zinc oxide, pair made of nitrogen at the oxygen position and lithium at the zinc position (N$_{\mathrm{O}}$–Li$_{\mathrm{Zn}}$), charge -1, C3v symmetry, local vibrational mode: the 2nd highest of 4, 2-fold degenerate, in a phonon gap / HSE06 at r²SCAN's lattice (remark: its lab check passed, but had no case like this) / ω$_{harm}$: 347 cm⁻¹
a-InGaZnO$_{4}$ (low density, 5.53 g/cc), In atom (bonded to 4 O and 1 H; to 5 O without the defect; 2.00 Å from the defect) at an O vacancy holding two H (charge +2; as one H on metal and a hydroxyl; the missing O was bonded to 4 In; nearest metals In at 2.3 Å, In at 2.3 Å, In at 2.3 Å, In at 2.6 Å and Ga at 3.6 Å) / r²SCAN (remark: not checked against measurements; a learned potential made the glass; without the cell's charged background, about 0.2 eV higher per unit of positive charge; with the core hole its sign may differ) / In 1s binding energy shift in the initial-state approximation, relative to the In mean in the pristine film: 0.48 eV / In 1s BE shift (initial state only, same atom, defective minus pristine): 0.46 eV
Sn-doped polar orthorhombic HfO$_{2}$ (Pca2₁) with Sn on 6.25% of cation sites, stress-free, Hf$_{30}$Sn$_{2}$O$_{64}$ SQS supercell, one configuration / r²SCAN+rVV10 / ⟨ε^S⟩, static relative permittivity: 20.9 / long-axis (a) static dielectric constant, strain-clamped: 18.4 / ε$_{22}$(0), electronic plus ionic, at fixed strain: 22.4 / static k value along the polar c axis at fixed strain: 21.7
Mo(110) (clean surface), reaction Ru(dmpd)2 → C14H21Ru* + H* (by C-H scission; Ru(dmpd)2 = bis(2,4-dimethylpentadienyl)ruthenium), A = 1.12 nm² per cell / rev-vdW-DF2//r²SCAN+rVV10 (remark: r2SCAN+rVV10 missed its lab check on barriers; the adsorbed molecule has a nearly broken bond) / reaction barrier from the adsorbed state: 0.28 eV
low-k organosilicate glass (SiCOH) with a 1:1 CH3:Si ratio (Si$_{22}$C$_{22}$O$_{33}$H$_{66}$ supercell), reaction Si-O + H2 → Si-H + H-O of one molecule with one Si-O bond, for one representative 1.64 Å Si–O bond, attacked Si coordinated by 2 O and 2 C, leaving O by 2 Si, Si–O–Si angle 149° / r²SCAN+rVV10 (remark: barely checked against measurements; the glass is a bond-switching model; probably about 0.2 eV too low, to judge by coupled cluster on molecules) / energy of the transition state with respect to the separated reactants (free molecule and glass): 2.71 eV / barrier to reaction from the molecule's energetically most favourable state beside the bond: 2.68 eV
a-GaZnO (Ga:Zn = 1:1), Ga atom (bonded to 4 O at 1.82 to 1.93 Å), defect-free, melt-quenched sample 1 / r²SCAN with semicore states (remark: such values missed their lab check; a learned potential made the glass) / ⁷¹Ga C_Q: -25.1 MHz
intact Zn–O bond near the amorphous SiO$_{2}$/amorphous InGaZnO$_{4}$ interface, 0.6 Å into the amorphous SiO2 from interface 1, total charge 0, reaction: Zn-O + HF → Zn-F + H-O / RPBE (remark: one path at one site in one model; not checked against measurements) / ΔE$_{rxn}$: 1.58 eV
α-quartz SiO2(0001) with 9.7 geminal silanols per nm², ordered monolayer of the aminosilane C8H21NSi (O-H* + R-SiMe2(NMe2) → O-SiMe2R* + HNMe2, R = butyl), 3.25 molecules per nm², 2 per cell / rev-vdW-DF2 (remark: this kind of calculation missed its lab check; such changes were mostly too negative) / coating-induced vacuum level shift without band bending: -1.19 eV
the first intermediate in the aqueous cleavage of the Ge-Si bond of Ge(OH)3-SiH3 (a cluster model of SiGe) by HF, 3 further explicit waters, etchant at 1 mol/L, associative path; at this point: adduct / B3LYP-D4/C-PCM / Ge-Si bond distance (bond to the leaving group): 2.392 Å / Ge–F distance to the incoming group: 1.969 Å / angle between the newly bound group and the leaving group at the reaction center: 87 degrees
amorphous In-Ga-Zn oxide (In:Ga:Zn = 3:1:2), In atom (neighbours O at 2.13, 2.13, 2.20 and 2.33 Å; nearest metal Zn at 3.07 Å; 2.05 Å from the defect) with the most spin in its sphere at an O vacancy (charge +1; the missing O was bonded to 3 In; nearest metals In at 2.1 Å, In at 2.3 Å, In at 3.0 Å, Zn at 3.4 Å and Zn at 3.4 Å) / r²SCAN (remark: a learned potential made the glass; it may ionize in a larger cell; this form is never the stable one in HSE06) / s-channel spin population in the atom's projector augmented-wave sphere: 0.137 electrons / p-projected spin density integrated over the atomic PAW sphere: 0.077 electrons / on-site d spin population (PAW sphere): -0.001 electrons
oxygen vacancy near the a-HfO$_{2}$/a-In$_{2}$O$_{3}$ interface, 0.5 Å into the amorphous In2O3 from interface 2, total charge +1, reaction: H in the O vacancy → the vacancy + H on a nearby anion / r²SCAN (remark: one path at one site in one model; not checked against measurements) / forward barrier height: 1.00 eV
niobium arsenide (I4$_{1}$md), free-standing (001) nanofilm (thickness 1.77 nm), 12 atomic layers thick, inequivalent surfaces, Nb-terminated top covered by an ordered hydrogen overlayer at 8.3 atoms nm⁻² / RPBE on rescaled r²SCAN geometries (remark: this method missed its lab check on elements' work functions) / average work function of the top and bottom surfaces: 4.99 eV
gaseous ReF4, name: rhenium tetrafluoride / binary-encounter-Bethe (BEB) theory on Hartree-Fock orbitals with an ωB97M-V threshold (remark: not checked against measurements; Hartree-Fock's electronic state may differ from DFT's) / total electron-impact ionization cross section Q$_{ion}$(12 eV): 0.0530 Å² / total electron-impact ionization cross section Q$_{ion}$(15 eV): 0.232 Å² / total electron-impact ionization cross section Q$_{ion}$(20 eV): 0.872 Å² / total electron-impact ionization cross section Q$_{ion}$(30 eV): 3.21 Å² / total electron-impact ionization cross section Q$_{ion}$(50 eV): 5.81 Å² / total electron-impact ionization cross section Q$_{ion}$(70 eV): 6.96 Å²
polar orthorhombic (Pca21) Hf0.5Zr0.5O2 with Ge on 6.25% of the cation sites, (001) film at +1% biaxial strain, one quasi-random Hf15Zr15Ge2O64 cell / r²SCAN+rVV10 / ⟨Z*⟩ of Ge: 4.43 e / ⟨Z*⟩ of Hf: 5.24 e / ⟨Z*⟩ of Zr: 5.31 e / ⟨Z*⟩ of O: -2.61 e
CO$_{2}$ adsorbed on the Ru (10$\bar{1}$5) facet / optB88-vdW//rev-vdW-DF2 (remark: the same calculation in rev-vdW-DF2 missed its lab check) / adsorption energy ΔE$_{ads}$ (exothermic negative): -1.13 eV / E$_{form}$ (ref. H$_{2}$O(g), CH$_{4}$(g), H$_{2}$(g)): 0.74 eV
cobalt disilicide (Fm$\bar{3}$m), indium at the silicon position (In$_{\mathrm{Si}}$) / GGA-PBEsol (remark: not checked against measurements) / formation energy above that of the most favorable In site, at the Co-rich extreme where the formation energy of a native defect falls to zero: 0.00 eV / formation energy above that of the most favorable In site, at the Si-rich extreme where the formation energy of a native defect falls to zero: 0.00 eV / E$_{f}$ − E$_{f}$,min for In sites at mid-range chemical potentials: 0.00 eV